Relaxed structures from a DFT study of Ru on Si's site in SiC (P63mc); 4H polytype, hexagonal (h) Si site

They can include metastable forms, forms that only their symmetry keeps from distorting, and reference structures, such as a clean host or a free molecule. Many lattices were held, and may come from another functional.

A supercell with the defect (36 C, 1 Ru and 35 Si atoms, charge +1, net moment 1 μB), relaxed in r2SCAN:
72
Lattice="9.228 0 0 4.614 7.9917 0 0 0 10.0714" pbc="T T T"
C 1.607 2.692 1.848
C 4.613 2.667 1.884
C 7.62 2.706 1.867
C 3.08 5.324 1.882
C 6.147 5.325 1.885
C 9.229 5.329 1.888
C 4.623 7.915 1.851
C 7.694 7.989 1.89
C 10.764 7.988 1.888
Si 3.103 1.76 2.536
Si 6.122 1.759 2.531
Ru 9.224 1.776 2.51
Si 4.615 4.438 2.526
Si 7.688 4.474 2.532
Si 10.765 4.465 2.53
Si 6.179 7.086 2.536
Si 9.229 7.102 2.523
Si 12.279 7.088 2.53
C 3.075 1.775 4.418
C 6.145 1.773 4.415
C 4.613 4.439 4.415
C 7.686 4.445 4.416
C 10.764 4.442 4.413
C 6.15 7.103 4.418
C 9.225 7.103 4.413
C 12.298 7.099 4.413
C 9.223 1.776 4.492
Si 4.611 2.666 5.042
Si 3.076 5.325 5.04
Si 6.147 5.327 5.043
Si 9.226 5.331 5.043
Si 7.691 7.99 5.045
Si 10.76 7.989 5.043
Si 1.556 2.681 5.051
Si 7.658 2.68 5.052
Si 4.605 7.963 5.051
C 1.541 2.666 6.931
C 4.614 2.662 6.925
C 7.687 2.664 6.93
C 6.152 5.327 6.925
C 9.227 5.329 6.925
C 12.302 5.327 6.922
C 4.612 7.987 6.93
C 7.691 7.99 6.925
C 10.763 7.99 6.925
Si 1.541 0.884 7.547
Si 7.684 0.884 7.548
Si 3.082 3.554 7.549
Si 9.228 3.556 7.548
Si 4.613 6.207 7.55
Si 4.613 0.886 7.556
Si 6.146 3.554 7.552
Si 7.689 6.215 7.556
Si 10.765 6.215 7.555
C 1.539 0.885 9.44
C 4.613 0.887 9.45
C 7.685 0.887 9.443
C 3.084 3.555 9.44
C 6.146 3.555 9.446
C 9.226 3.554 9.442
C 4.613 6.205 9.44
C 10.766 6.214 9.449
C 7.689 6.215 9.45
Si 1.543 2.666 10.024
Si 7.687 2.665 10.032
Si 4.612 7.984 10.025
Si 4.613 2.66 10.067
Si 6.154 5.329 10.068
Si 9.227 5.33 10.069
Si 12.302 5.327 10.064
Si 7.691 7.99 10.07
Si 10.762 7.989 10.068

A supercell with the defect (128 C, 1 Ru and 127 Si atoms, charge +1, net moment 1 μB), relaxed in r2SCAN:
256
Lattice="12.304 0 0 6.152 10.6556 0 0 0 20.1428" pbc="T T T"
C 10.692 2.684 1.848
C 6.133 10.584 1.846
C 1.62 2.71 1.871
C 4.627 2.668 1.885
C 7.68 2.667 1.884
C 3.086 5.337 1.885
C 6.153 5.329 1.886
C 9.223 5.329 1.883
C 12.301 5.33 1.887
C 4.612 7.983 1.884
C 7.688 7.987 1.883
C 10.764 7.99 1.886
C 13.84 7.99 1.888
C 9.229 10.651 1.887
C 12.302 10.654 1.888
C 15.371 10.65 1.889
Si 3.118 1.761 2.532
Si 6.154 1.771 2.524
Si 9.192 1.76 2.535
Ru 12.314 1.783 2.508
Si 4.62 4.444 2.523
Si 7.687 4.441 2.521
Si 10.76 4.47 2.526
Si 13.851 4.483 2.531
Si 6.152 7.101 2.521
Si 9.23 7.105 2.52
Si 12.302 7.111 2.521
Si 15.378 7.108 2.523
Si 7.712 9.748 2.527
Si 16.887 9.745 2.534
Si 10.771 9.763 2.521
Si 13.834 9.763 2.522
C 3.087 1.777 4.417
C 6.156 1.776 4.414
C 9.228 1.778 4.42
C 4.617 4.442 4.414
C 7.692 4.441 4.413
C 10.766 4.447 4.412
C 13.848 4.45 4.417
C 6.154 7.105 4.413
C 9.23 7.106 4.411
C 12.306 7.107 4.413
C 15.382 7.108 4.414
C 7.695 9.765 4.412
C 10.769 9.769 4.413
C 13.844 9.77 4.414
C 16.92 9.768 4.419
C 12.31 1.78 4.493
Si 6.154 0 5.042
Si 9.226 -0.001 5.048
Si 4.624 2.668 5.044
Si 7.687 2.667 5.045
Si 3.084 5.335 5.044
Si 6.153 5.329 5.041
Si 9.223 5.333 5.042
Si 12.305 5.335 5.045
Si 4.615 7.988 5.045
Si 7.691 7.986 5.042
Si 10.767 7.993 5.041
Si 13.843 7.994 5.042
Si 9.234 10.654 5.045
Si 1.572 2.685 5.057
Si 10.746 2.686 5.055
Si 6.16 10.629 5.055
C 3.076 0 6.926
C 6.152 0 6.926
C 9.228 0 6.928
C 1.54 2.665 6.932
C 4.615 2.665 6.927
C 7.689 2.665 6.927
C 10.763 2.667 6.934
C 3.077 5.329 6.927
C 6.152 5.328 6.926
C 9.228 5.328 6.925
C 12.304 5.329 6.926
C 4.614 7.991 6.927
C 7.69 7.991 6.925
C 10.766 7.992 6.925
C 13.842 7.992 6.926
C 6.153 10.652 6.934
Si 1.539 0.885 7.562
Si 4.615 0.887 7.56
Si 7.688 0.887 7.56
Si 10.763 0.886 7.561
Si 3.082 3.555 7.563
Si 6.152 3.552 7.561
Si 9.222 3.555 7.564
Si 12.302 3.555 7.562
Si 4.614 6.215 7.561
Si 7.689 6.215 7.56
Si 10.764 6.216 7.559
Si 13.842 6.217 7.56
Si 6.151 8.873 7.564
Si 9.228 8.878 7.559
Si 12.303 8.879 7.559
Si 15.379 8.878 7.56
C 4.612 0.886 9.449
C 7.688 6.214 9.45
C 10.764 6.214 9.449
C 13.84 6.214 9.449
C 9.226 8.878 9.449
C 12.302 8.878 9.449
C 15.378 8.878 9.45
C 1.536 0.886 9.45
C 7.688 0.886 9.45
C 10.764 0.886 9.45
C 3.074 3.55 9.451
C 6.15 3.55 9.451
C 9.225 3.551 9.452
C 12.302 3.55 9.45
C 4.612 6.214 9.45
C 6.15 8.877 9.452
Si 1.537 2.663 10.075
Si 4.614 2.663 10.075
Si 7.688 2.663 10.075
Si 10.764 2.663 10.075
Si 6.151 5.327 10.075
Si 9.227 5.328 10.075
Si 12.303 5.328 10.074
Si 15.379 5.328 10.075
Si 4.612 7.99 10.075
Si 7.689 7.99 10.075
Si 10.765 7.991 10.074
Si 13.84 7.991 10.074
Si 6.151 10.654 10.075
Si 9.227 10.654 10.074
Si 12.303 10.654 10.074
Si 15.378 10.654 10.074
C 0 0 11.96
C 3.076 0 11.96
C 6.151 0 11.96
C 9.227 0 11.96
C 1.538 2.664 11.96
C 4.614 2.664 11.96
C 7.689 2.664 11.96
C 10.765 2.664 11.96
C 3.075 5.328 11.96
C 6.151 5.328 11.96
C 9.227 5.328 11.96
C 12.303 5.328 11.96
C 4.613 7.991 11.96
C 7.69 7.991 11.96
C 10.766 7.992 11.959
C 13.841 7.991 11.96
Si 3.077 1.776 12.589
Si 6.152 1.776 12.589
Si 9.228 1.776 12.589
Si 12.304 1.776 12.588
Si 4.614 4.44 12.589
Si 7.69 4.44 12.589
Si 10.766 4.441 12.589
Si 13.842 4.441 12.589
Si 6.152 7.104 12.589
Si 9.229 7.105 12.589
Si 12.304 7.105 12.589
Si 15.38 7.104 12.589
Si 7.691 9.768 12.589
Si 10.767 9.768 12.589
Si 13.842 9.768 12.589
Si 16.918 9.768 12.589
C 3.078 1.777 14.482
C 6.153 1.777 14.483
C 9.229 1.777 14.482
C 12.306 1.778 14.482
C 4.615 4.441 14.483
C 7.692 4.441 14.483
C 10.768 4.442 14.482
C 13.843 4.442 14.482
C 6.154 7.105 14.483
C 9.23 7.106 14.482
C 12.306 7.106 14.483
C 15.381 7.105 14.483
C 7.692 9.769 14.482
C 10.768 9.769 14.483
C 13.843 9.769 14.483
C 16.919 9.769 14.482
Si 0.001 0 15.1
Si 3.078 0 15.102
Si 6.152 0 15.104
Si 9.227 0 15.101
Si 1.539 2.665 15.1
Si 4.615 2.664 15.102
Si 7.69 2.664 15.102
Si 10.766 2.665 15.1
Si 3.077 5.329 15.102
Si 6.153 5.329 15.103
Si 9.228 5.329 15.101
Si 12.305 5.33 15.102
Si 4.614 7.992 15.102
Si 7.691 7.992 15.101
Si 10.767 7.993 15.104
Si 13.842 7.993 15.104
C 0 -0.001 16.991
C 3.077 -0.001 16.992
C 6.152 0 16.994
C 1.539 2.665 16.991
C 4.615 2.663 16.993
C 7.688 2.663 16.991
C 10.765 2.665 16.991
C 3.076 5.329 16.993
C 6.152 5.328 16.993
C 9.228 5.33 16.991
C 12.304 5.33 16.992
C 7.691 7.991 16.991
C 10.766 7.992 16.994
C 13.841 7.992 16.994
C 16.916 7.991 16.991
C 15.378 10.654 16.991
Si 1.54 0.886 17.611
Si 4.614 0.887 17.621
Si 7.688 0.887 17.62
Si 10.761 0.885 17.609
Si 3.078 3.553 17.613
Si 6.151 3.552 17.619
Si 9.223 3.553 17.61
Si 12.303 3.554 17.611
Si 4.614 6.215 17.62
Si 7.689 6.215 17.619
Si 10.765 6.216 17.62
Si 13.841 6.216 17.621
Si 6.151 8.874 17.61
Si 9.227 8.878 17.62
Si 12.303 8.879 17.622
Si 15.378 8.878 17.62
C 1.539 0.886 19.512
C 4.612 0.886 19.519
C 7.687 0.886 19.518
C 10.76 0.884 19.506
C 3.081 3.554 19.514
C 6.15 3.551 19.516
C 9.217 3.555 19.507
C 12.303 3.553 19.512
C 4.613 6.214 19.516
C 7.687 6.214 19.516
C 10.763 6.213 19.518
C 13.84 6.214 19.519
C 6.149 8.868 19.507
C 9.225 8.878 19.517
C 12.301 8.878 19.519
C 15.377 8.878 19.518
Si 1.542 2.666 20.101
Si 4.618 2.662 20.137
Si 7.685 2.662 20.136
Si 10.758 2.666 20.093
Si 6.151 5.327 20.139
Si 9.225 5.33 20.135
Si 12.303 5.331 20.137
Si 15.38 5.332 20.137
Si 7.69 7.988 20.135
Si 10.765 7.991 20.139
Si 13.839 7.991 20.14
Si 16.914 7.988 20.136
Si 6.15 10.647 20.093
Si 9.23 10.653 20.137
Si 12.302 10.653 20.14
Si 15.375 10.652 20.138

A supercell with the defect (36 C, 1 Ru and 35 Si atoms, charge +1, net moment 1 μB), relaxed in HSE06 with r2SCAN's correction to the forces for the k-mesh:
72
Lattice="9.2062 0 0 4.6031 7.9728 0 0 0 10.0483" pbc="T T T"
C 1.6 2.683 1.846
C 4.613 7.905 1.85
C 4.603 2.662 1.88
C 7.608 2.696 1.867
C 3.074 5.312 1.878
C 6.134 5.314 1.881
C 9.208 5.317 1.884
C 7.676 7.97 1.886
C 10.739 7.969 1.883
Si 3.101 1.758 2.532
Si 6.111 1.755 2.526
Ru 9.208 1.778 2.498
Si 4.607 4.431 2.521
Si 7.673 4.467 2.527
Si 10.743 4.459 2.526
Si 6.167 7.073 2.531
Si 9.21 7.088 2.517
Si 12.253 7.076 2.525
C 3.075 1.778 4.409
C 6.136 1.776 4.405
C 4.608 4.435 4.405
C 7.675 4.442 4.406
C 10.746 4.439 4.403
C 6.142 7.093 4.409
C 9.21 7.093 4.402
C 12.275 7.089 4.403
C 9.208 1.778 4.47
Si 3.073 0.002 5.033
Si 6.134 0.001 5.032
Si 1.555 2.679 5.037
Si 4.603 2.663 5.031
Si 7.643 2.677 5.039
Si 3.072 5.316 5.028
Si 6.136 5.319 5.032
Si 9.207 5.323 5.032
Si 4.597 7.949 5.038
C 1.538 2.66 6.914
C 4.605 2.656 6.909
C 7.671 2.658 6.913
C 6.139 5.315 6.91
C 9.207 5.317 6.909
C 12.274 5.316 6.906
C 4.603 7.969 6.914
C 7.674 7.972 6.91
C 10.739 7.971 6.909
Si 1.536 0.881 7.529
Si 4.601 0.883 7.539
Si 7.664 0.88 7.53
Si 3.073 3.544 7.532
Si 6.13 3.544 7.535
Si 9.204 3.546 7.53
Si 4.601 6.192 7.533
Si 7.67 6.199 7.539
Si 10.738 6.198 7.538
C 1.53 0.878 9.417
C 4.596 0.88 9.428
C 7.661 0.88 9.42
C 3.071 3.542 9.418
C 6.126 3.542 9.425
C 9.199 3.541 9.42
C 4.597 6.186 9.419
C 7.666 6.196 9.429
C 10.734 6.195 9.427
Si 1.536 2.659 9.999
Si 4.599 2.652 10.044
Si 7.666 2.656 10.008
Si 6.136 5.315 10.045
Si 9.203 5.316 10.045
Si 12.27 5.313 10.041
Si 7.67 7.969 10.046
Si 10.734 7.968 10.045
Si 13.803 7.964 10.001

A supercell with the defect (36 C, 1 Ru and 35 Si atoms, charge +1, net moment 1 μB), relaxed in PBEsol with r2SCAN's correction to the forces for the k-mesh:
72
Lattice="9.2371 0 0 4.6185 7.9995 0 0 0 10.0796" pbc="T T T"
C 1.595 2.686 1.852
C 4.618 2.67 1.886
C 7.639 2.706 1.874
C 3.084 5.329 1.884
C 6.154 5.331 1.886
C 9.24 5.336 1.888
C 4.631 7.935 1.856
C 7.703 7.997 1.891
C 10.777 7.997 1.888
Si 3.107 1.765 2.54
Si 6.134 1.762 2.533
Ru 9.232 1.776 2.513
Si 4.622 4.445 2.529
Si 7.702 4.482 2.535
Si 10.777 4.468 2.531
Si 6.19 7.097 2.54
Si 9.242 7.112 2.525
Si 12.295 7.099 2.533
C 3.085 1.784 4.423
C 6.157 1.782 4.418
C 4.624 4.45 4.418
C 7.7 4.458 4.42
C 10.782 4.454 4.415
C 6.163 7.117 4.423
C 9.241 7.118 4.416
C 12.316 7.112 4.416
C 9.239 1.785 4.482
Si 3.083 0.003 5.049
Si 6.156 0.001 5.047
Si 4.618 2.673 5.047
Si 3.083 5.334 5.043
Si 6.157 5.337 5.048
Si 9.238 5.342 5.047
Si 1.56 2.689 5.052
Si 7.669 2.687 5.053
Si 4.612 7.976 5.052
C 1.543 2.669 6.936
C 4.621 2.665 6.931
C 7.697 2.667 6.934
C 6.16 5.333 6.932
C 9.238 5.335 6.93
C 12.315 5.333 6.928
C 4.618 7.996 6.935
C 7.7 7.998 6.931
C 10.775 7.998 6.931
Si 1.541 0.884 7.552
Si 4.616 0.886 7.562
Si 7.691 0.884 7.553
Si 3.083 3.556 7.556
Si 6.151 3.556 7.559
Si 9.236 3.559 7.553
Si 4.616 6.213 7.556
Si 7.696 6.22 7.562
Si 10.774 6.219 7.561
C 1.535 0.881 9.446
C 7.686 0.884 9.45
C 3.081 3.554 9.449
C 9.229 3.555 9.448
C 4.612 6.207 9.449
C 4.612 0.883 9.458
C 6.147 3.553 9.456
C 7.691 6.217 9.458
C 10.77 6.217 9.456
Si 1.539 2.666 10.033
Si 7.694 2.666 10.042
Si 13.85 7.993 10.034
Si 4.615 2.661 10.077
Si 6.157 5.333 10.076
Si 9.233 5.334 10.076
Si 12.31 5.331 10.073
Si 7.695 7.996 10.078
Si 10.77 7.996 10.076
